Computed values

r2SCAN+rVV10 predicts that the reaction H(g) + Cl* → HCl(g) (abstraction by a radical) at a surface C atom on otherwise H-terminated diamond (111) surface (a neighbouring C bears H, 0.88 nm² cell) (remark: this method missed its lab check on barriers; no saddle was found) has an E_act, measured from the start of the reaction coordinate of 0.00 eV and an overall energy barrier including desorption (largest rise from any state to a later one) of 0.19 eV.
rev-vdW-DF2 on r2SCAN+rVV10 geometries gives the reaction Si-O + NH3 → Si-NH2 + H-O of one molecule with one Si-O bond in non-crystalline MgSiO3 (at one 1.65 Å bond picked for a low transition state, with the attacked Si bonded to 4 O, and the leaving O to 1 Si and 2 Mg at angles of 93° and 113° to the bond) (remark: not checked against measurements; a learned potential made the glass; other bonds change too; the search is unsure in glasses with a metal) an energy of the molecular precursor state relative to the gas-phase molecule plus the empty glass of -0.73 eV.
ωB97M-V//PBE0-D3(BJ) predicts that the gas-phase reaction GaMe2(NMe2) → GaMe2 + NMe2 (remark: not checked against measurements) has a bond dissociation enthalpy (BDE) at 298 K of 333.3 kJ/mol, a reaction Gibbs free energy at 298 K and 1 bar of 276 kJ/mol, a reaction Gibbs free energy at 500 K and 1 bar of 238 kJ/mol and a reaction Gibbs free energy at 700 K and 1 bar of 200 kJ/mol.
DFT-r2SCAN predicts that polar orthorhombic (Pca21) HfO2 with Ti on 12.5% of the cation sites (stress-free, one quasi-random Hf28Ti4O64 cell) has an εr^S (static, mean) of 27.0, an εaa(0) at fixed strain, a being the long axis of 22.4, a clamped static relative permittivity along b of 29.6 and a static k value along the polar c axis at fixed strain of 29.0.
transition-state theory on ωB97M-V//r2SCAN+rVV10 predicts that bis(cyclopentadienyl)dimethylhafnium adsorbed on a full inhibitor layer of aniline (bound by aniline + OH* → C6H6N* + H2O; 4.2 per nm²) on amorphous HfO2 with 6.7 OH per nm² (1.19 nm² cell) (remark: not checked against measurements; one patch of a glass that a learned potential made; with estimated vibrations) has an Arrhenius E_des for intact molecular desorption at 250 °C of 0.69 eV, a 150 °C rate constant for desorption as the intact molecule, as log10(k/s⁻¹) of 9.5, a 250 °C rate constant for desorption as the intact molecule, as log10(k/s⁻¹) of 11.1 and a 350 °C rate constant for desorption as the intact molecule, as log10(k/s⁻¹) of 12.2.
TASK on r2SCAN+rVV10 geometries gives a short-circuited TiB2(0001)/Hf0.5Zr0.5O2(001)/TiB2(0001) capacitor with a polar Pca2_1 film and B-terminated electrodes (8 cation planes thick, ordered alloy, AlB2-type TiB2 strained to fit the film, abrupt single-domain model, polarization counted from cubic fluorite) (remark: not checked against measurements) an out-of-plane electric field in the film (negative when opposite to the polarization) of 4.2 MV/cm.
DFT-r2SCAN gives Mg interstitial in a-InGaZnO4 (charge +2, mean over cells) (remark: a learned potential made the glass) a QTAIM charge of Mg at the start of migration of 1.75 e, a M_tot at the migration IS of 0 Bohr magnetons, a NN distance of Mg (initial state, IS, of the migration path) of 1.98 Å and a deformation energy of the glass, initial site of the hop of 2.77 eV.
PBEsol + defect scattering theory predicts that an Al monovacancy (V(Al)) in LiAl (space group Fd-3m, #227) (remark: not checked against measurements; may not be converged with the cell's size; a host atom left its site as it relaxed) has a specific residual resistivity (dilute limit) of 59.0 μΩ cm per at.%.
optB88-vdW on rev-vdW-DF2 geometries predicts that an ordered monolayer of the carboxylic acid C13H26O2 (R-COOH → RCOO* + ½ H2, R = dodecyl) on adsorbate-free Cu(111) surface (remark: not checked against measurements; a small difference, which magnifies errors) has an energy change per molecule added on taking the packing density from 3.64 to 4.55 per nm² (negative if energy is released) of -2.4 eV and an energy change per molecule added on taking the packing density from 4.55 to 5.21 per nm² (negative if energy is released) of -2.0 eV.
RPBE//rev-vdW-DF2 predicts that O2 adsorbed on Rh(111) already carrying 11.9 O adatoms per square nanometre (1.01 nm² cell) (remark: the same calculation in rev-vdW-DF2 missed its lab check on clean surfaces) has a ΔE_ads (negative for stable adsorption) of 0.55 eV.
ωB97M-V//ωB97X-D3(BJ) gives gaseous TaH5 (name: tantalum pentahydride) a Ta 5d component of the MO hosting the attached electron after geometry relaxation of the anion of 99 % and a root-mean-square radius of the excess electron's orbital at the optimized anion geometry of 1.4 Å.
DFT-r2SCAN predicts that titanium at the coincidence-lattice interface of copper (111) with the (0001) face of β-phase Si3N4 (substituting on the most open Cu site, one solute atom per 0.50 nm², matched at 9:1 surface cells, rotated by 0°, Si3N4 strained by -0.3% and -0.3%) (remark: not checked against measurements; an idealized interface, with no sites tried inside the Si3N4; the solute relaxes over 1 Å off that site) has an E_seg vs. substitutional solute in bulk Cu (E_seg < 0: segregation favored) of -0.17 eV.
transition-state theory on ωB97M-V//PBE0-D3(BJ) with Lindemann falloff predicts that the gas-phase reaction Al(CH3CH(CH2)CH3)2(iPr-amd) → AlH(CH3CH(CH2)CH3)(iPr-amd) + CH3C(CH2)CH3 (iPr-amd: N,N'-diisopropylacetamidinate) (remark: this method missed its lab check on main-group rates) has a lg(k/s⁻¹) at 300 °C in 100 Pa of N2 of -4.5.
r2SCAN+rVV10 gives a surface Ga atom (bonded to 3 O, and to Cl of the adsorbate; 1.2 Å below the adsorbate-free surface's top heavy atom) beside reacted SiHCl3 (split into Cl2HSi (on O) and Cl (on Ga)) on amorphous InGaZnO4 with 6.9 OH per nm² (coverage 0.86 per nm²) (remark: one small patch, and a learned potential made the glass; the surface is metastable, as it has a lower form; other products may be lower) a smallest bond length d(Ga–O) of 1.83 Å, a largest bonded Ga–O distance of 1.91 Å and a substrate–adsorbate bond distance d(Ga–Cl) of 2.17 Å.
PBEsol ΔSCF on r2SCAN geometries gives a Hf atom (bonded to 5 O at 2.00 to 2.14 Å and 1 F at 2.06 Å; bonded to the added F; 3.1 Å into the amorphous HfO2 from the electrode's outer plane) at interstitial F (2.5 Å into the amorphous HfO2 from the electrode's outer plane) in a stack of TiN(001)/a-HfO2/TiN(001) stack with 5.2 extra O atoms per nm² (remark: atoms' shifts narrowly missed their lab check; one small model of the interface; the stack has a lower, rebuilt form; includes a wider rearrangement of the stack; atoms move off their sites; the oxide's binding energies are probably too high) a Hf 4f binding energy relative to gas-phase HfF4 (solid referenced to the Fermi level, gas to the vacuum level) of -8.92 eV.
DFT-r2SCAN predicts that an O atom (bonded to 2 In and 2 Zn; 3.49 Å from the defect) at interstitial H (charge -1; as H on metal; nearest metals Zn at 1.7 Å, Zn at 1.8 Å, Ga at 2.2 Å, Zn at 2.9 Å and Zn at 3.1 Å) in a-In–Ga–Zn–O with cation ratio In:Ga:Zn = 1:1:2 (remark: not checked against measurements; a learned potential made the glass; usually not the lowest form at this charge; includes a lasting rearrangement of the glass; without the cell's charged background, about 0.2 eV higher per unit of positive charge; with the core hole its sign may differ) has an O 1s binding energy shift in the initial-state approximation, relative to the O mean in the pristine film of -0.32 eV and an O 1s binding energy shift in the initial-state approximation, relative to the same atom without the defect of -0.01 eV.